PBE0-D3(BJ)//ωB97X-D3(BJ) run on gas-phase DI channel e⁻ + Nb(O)H3 → 2e⁻ + NbH3⁺ + O (remark: not checked against measurements) finished: minimum energy thermochemically required for the reaction at 0 K = 15.77 eV
r2SCAN-D4//ωB97X-D3(BJ) run on gas-phase dissociative ionization e⁻ + SnCl2(NCMe) → SnCl(NCMe) + Cl⁺ + 2 e⁻, NCMe: acetonitrile (remark: not checked against measurements) finished: minimum energy thermochemically required for the reaction at 0 K = 17.10 eV